Calculated properties

(311)-oriented double perovskite AgCs2AsCl6 surface (space group #225) | r2SCAN+rVV10 | surface energy σ 0.34 J m-2
Ti4Ga5 (space group I4/mmm), (110) surface | DFT-r2SCAN | surface energy σ 1.76 J m-2